[DFT-PBEsol] TiGeO4 [#119] (remark: doubtful: two programs disagree under PBEsol): total (electronic + ionic) dielectric constant = 17.2
[DFT-PBEsol] CdY4Se7 [Cm] (remark: doubtful): total (electronic + ionic) dielectric constant = 20.9
[r2SCAN+D4] GaSiO3 [#162]: total (electronic + ionic) dielectric constant = 7.7
[DFT-PBEsol] BaZrN2 [#129] (remark: doubtful): total (electronic + ionic) dielectric constant = 36.6
[DFT-PBEsol] ZnIn2GeO6 [R3]: total (electronic + ionic) dielectric constant = 15.9
[DFT-PBEsol] NaLiZrF6 [#149]: total (electronic + ionic) dielectric constant = 9.2
[r2SCAN+D3(BJ)-ATM] IrPTe [#198]: total (electronic + ionic) dielectric constant = 20.4
[DFT-PBEsol] LaAlSe2 [P21/m] (remark: doubtful): total (electronic + ionic) dielectric constant = 30.8
[r2SCAN+D3(BJ)] Na2AsPS4 [#1]: total (electronic + ionic) dielectric constant = 7.6
[r2SCAN+D3(BJ)] LiIrS2 [#166]: total (electronic + ionic) dielectric constant = 26.6
[r2SCAN+D3(BJ)-ATM] chalcopyrite magnesium silicon arsenide, at 2 GPa: total (electronic + ionic) dielectric constant = 10.5
[r2SCAN+D3(BJ)-ATM] SrAgSCl [P4/nmm], -2.4% uniaxial strain along [001]: total (electronic + ionic) dielectric constant = 22.2
[DFT-PBEsol] GaGeIO6 [#149] (remark: doubtful): total (electronic + ionic) dielectric constant = 61.9
[DFT-PBEsol] Li2TlAsO4 [#121]: total (electronic + ionic) dielectric constant = 12.6
[SOGGA] SrTiF6 (strontium fluorotitanate) [#166], -2.25% biaxial strain in the (0001) plane, other dimensions held: total (electronic + ionic) dielectric constant = 15.0
[DFT-PBEsol] Be2SeTe [I-42d], +2.25% biaxial strain in the (100) plane, other dimensions held: total (electronic + ionic) dielectric constant = 8.6